r2SCAN gives monoclinic BeSnAsP [Cc, no. 9] a modulus of elasticity in shear of 51 GPa and an elastic modulus (E) of 124 GPa.